| compound | symmetry | case | theory | lowest optical-branch frequency at the BZ center (negative for an imaginary mode) [cm⁻¹] |
|---|---|---|---|---|
| trigonal Al<sub>2</sub>In<sub>4</sub>P<sub>3</sub>Sb<sub>3</sub> | P3m1 | +1.6% uniaxial strain along [11-20], other dimensions held | r2SCAN | 27.63 |